Computed values

We ran GGA-PBE on the TiGeSi(001) surface (C2/c) (thickness t = 6.5 Å) and found that its mean nearest-neighbour distance is 2.585 Å, its slab thickness between the outermost nuclei is 4.738 Å and its minimum distance between any two atoms is 2.481 Å. When the TaN(10-10) surface (P6₃/mmc) (thickness t = 7.5 Å) is calculated with GGA-PBEsol, the mean nearest-neighbour distance is 2.157 Å, the slab thickness between the outermost nuclei is 6.247 Å and the minimum distance between any two atoms is 2.106 Å. We ran PBE+D3(BJ) on a two-dimensional (2D) nanosheet of WSSe (Pm) (layer number N = 1) and found that its mean nearest-neighbour distance is 2.456 Å, its out-of-plane distance between the outermost atoms is 3.264 Å and its unit-cell parameter a is 3.222 Å. We ran DFT-LDA on the RbF(001) surface (Fm-3m) (thickness t = 5.5 Å) and found that its mean nearest-neighbour distance is 2.654 Å, its slab thickness between the outermost nuclei is 2.755 Å and its minimum distance between any two atoms is 2.654 Å. When the ordered Mg₀.₅Zn₀.₅O(11-20) surface (P3m1) (thickness t = 8.2 Å) is calculated with GGA-PBEsol, the mean nearest-neighbour distance is 1.921 Å, the slab thickness between the outermost nuclei is 6.528 Å and the minimum distance between any two atoms is 1.861 Å. When the (100) surface of HfZrO4 (Pmmn) (3.6 Å film) is calculated with GGA-PBEsol, the mean nearest-neighbour distance is 1.979 Å, the slab thickness between the outermost nuclei is 1.896 Å and the minimum distance between any two atoms is 1.973 Å. We ran GGA-PBEsol on the Zr₄TaC₅(110) surface (I4/mmm) (thickness t = 6.9 Å) and found that its mean nearest-neighbour distance is 2.241 Å, its slab thickness between the outermost nuclei is 4.684 Å and its minimum distance between any two atoms is 2.073 Å. When a slab cut parallel to the (11-20) plane of InGaNAs (approximately 7 Å thick, indexed in the ordered unit cell, with Sb on the outermost As sites) is calculated with GGA-PBE, the mean nearest-neighbour distance is 2.190 Å, the out-of-plane distance between the outermost atoms is 7.475 Å and the shortest interatomic distance between a substituted site and the remainder of the film is 2.776 Å. When the (100) surface of rutile WO2 (P42/mnm) (10.0 Å film) is calculated with GGA-PBE, the mean nearest-neighbour distance is 1.941 Å, the slab thickness between the outermost nuclei is 10.08 Å and the minimum distance between any two atoms is 1.880 Å. When the cubic ZnTe(110) surface (thickness t = 6.4 Å) is calculated with DFT-LDA, the mean nearest-neighbour distance is 2.547 Å, the slab thickness between the outermost nuclei is 4.572 Å and the minimum distance between any two atoms is 2.533 Å. We ran GGA-PBE on the ordered Ta₀.₅Nb₀.₅N(11-20) surface (P-6m2) (thickness t = 6.0 Å) and found that its mean nearest-neighbour distance is 2.072 Å, its slab thickness between the outermost nuclei is 4.399 Å and its minimum distance between any two atoms is 2.008 Å. We ran r²SCAN on the ordered Ta₀.₅Nb₀.₅As₂(010) surface (Cm) (thickness t = 6.7 Å) and found that its mean nearest-neighbour distance is 2.545 Å, its slab thickness between the outermost nuclei is 5.311 Å and its minimum distance between any two atoms is 2.462 Å.